Compound & Symmetry & System & Method & Result \\
\hline
CaZn2As2 & P-3m1 & temperature: 600, carriers: electrons, doping: 19 & r2SCAN & AMSET n-type PF_best/PF_worst at 600 K and the optimal doping for the best axis 5.4; maximum figure of merit zT under electron doping at 600 K using an assumed lattice thermal conductivity 0.63; electron DP constant 6.8 eV; electronic contribution to the dielectric constant as entered in AMSET 10.8; DC dielectric constant specified in the AMSET settings 18.9; effective polar optical phonon energy ħω_po 30 meV \\
Ag1 As1 Ga2 Se2 & I4̄m2, #119 & temperature: 600, carriers: electrons, doping: 19 & r2SCAN & AMSET n-type PF_best/PF_worst at 600 K and the optimal doping for the best axis 1.5; maximum figure of merit zT under electron doping at 600 K using an assumed lattice thermal conductivity 0.28; electron DP constant 5.7 eV; electronic contribution to the dielectric constant as entered in AMSET 9.5; DC dielectric constant specified in the AMSET settings 12.3 \\
Ca5 In2 Sb6 & Pbam, #55 & temperature: 600, carriers: electrons, doping: 19 & r2SCAN & AMSET n-type PF_best/PF_worst at 600 K and the optimal doping for the best axis 6.0; maximum figure of merit zT under electron doping at 600 K using an assumed lattice thermal conductivity 0.47; electron DP constant 2.0 eV; electronic contribution to the dielectric constant as entered in AMSET 12.9 \\
Ca2 P2 Se6 & P2₁/c, #14 & temperature: 600, carriers: electrons, doping: 19 & r2SCAN & AMSET n-type PF_best/PF_worst at 600 K and the optimal doping for the best axis 2.3; maximum figure of merit zT under electron doping at 600 K using an assumed lattice thermal conductivity 0.22; electron DP constant 0.8 eV; electronic contribution to the dielectric constant as entered in AMSET 6.1; DC dielectric constant specified in the AMSET settings 11.3; effective polar optical phonon energy ħω_po 23 meV \\
Be1 Cu2 S4 Si1 & I4̄2m, #121 & temperature: 600, carriers: electrons, doping: 19 & r2SCAN & AMSET n-type PF_best/PF_worst at 600 K and the optimal doping for the best axis 3.1; maximum figure of merit zT under electron doping at 600 K using an assumed lattice thermal conductivity 0.71; electron DP constant 1.6 eV; electronic contribution to the dielectric constant as entered in AMSET 6.6; DC dielectric constant specified in the AMSET settings 8.6; effective polar optical phonon energy ħω_po 61 meV \\
cinnabar-type HgSe & - & temperature: 600, carriers: electrons, doping: 19 & r2SCAN & AMSET n-type PF_best/PF_worst at 600 K and the optimal doping for the best axis 1.3; maximum figure of merit zT under electron doping at 600 K using an assumed lattice thermal conductivity 0.31; electron DP constant 1.7 eV; electronic contribution to the dielectric constant as entered in AMSET 10.1 \\
ottemannite Sn₂S₃ & - & temperature: 600, carriers: electrons, doping: 19 & r2SCAN & AMSET n-type PF_best/PF_worst at 600 K and the optimal doping for the best axis 2.4; maximum figure of merit zT under electron doping at 600 K using an assumed lattice thermal conductivity 0.69; electron DP constant 2.1 eV; electronic contribution to the dielectric constant as entered in AMSET 8.6 \\